Q: What does r2SCAN give for Cl substituting for Al at the Σ3 (112)[1-10] symmetric tilt grain boundary in L12 Al3Sc (0.61 solute atoms per nm²) (remark: not checked against measurements)?
A: The segregation energy from the same sort of site in bulk Al3Sc (negative if bound) at the most stable site is -1.52 eV.